* F4̄3m ScAuSn(110)/R3̄m RbLuO₂(101̄1) interface: r2SCAN+rVV10 with HSE06 band edges Ev(film) - Ev(substrate) 3.85 eV, Ec(film) - Ec(substrate) -1.16 eV
* Pnma YCrO₃(100)/R3̄c LaAlO₃(112̄0) interface: r2SCAN+rVV10 with HSE06 band edges Ev(film) - Ev(substrate) 0.810 eV, Ec(film) - Ec(substrate) -0.00113 eV